First-principles data

subsurface interstitial Si in stepped Rh(211), 1.4 Si nm⁻², minimum-energy site for 2.15 Å ≤ depth ≤ 4.3 Å; rev-vdW-DF2 (remark: this method missed its lab check on pure metals; metastable, as a structure with a displaced host atom lies over 1 eV lower); absorption energy (Si taken from solid Si, negative if exothermic): 1.78 eV; relative energy vs. surface Si: 4.01 eV
subsurface interstitial O under the Al/Ru-terminated RuAl(110) surface, 1.3 O atoms/nm², most stable site up to 2.15 Å deep; BEEF-vdW on rescaled rev-vdW-DF2 geometries (remark: the same calculation in rev-vdW-DF2 missed its lab check on pure metals); reaction energy for H2O(g) → O(absorbed) + H2(g) (negative if exothermic): 1.56 eV; relative energy vs. surface O: 2.20 eV
W(100) with subsurface interstitial O, 1.2 O nm⁻², minimum-energy site for 2.15 Å ≤ depth ≤ 4.3 Å; r2SCAN+rVV10 on rescaled rev-vdW-DF2 geometries (remark: the same calculation in rev-vdW-DF2 missed its lab check on pure metals); reaction energy for H2O(g) → O(absorbed) + H2(g) (negative if exothermic): 2.87 eV; relative energy vs. surface O: 4.73 eV
Ir(111) with subsurface interstitial H, 1.7 H nm⁻², minimum-energy site for 2.15 Å ≤ depth ≤ 4.3 Å; r2SCAN+rVV10 on rescaled rev-vdW-DF2 geometries; absorption energy per H atom with respect to H2 gas (negative when exothermic): 1.03 eV